Calculations on Mo2In2C (P63/mmc) (+2% biaxial strain in the (0001) plane) with LDA yield an average DOS within approximately ±0.2 eV of the Fermi level of 0.611 states/eV per atom.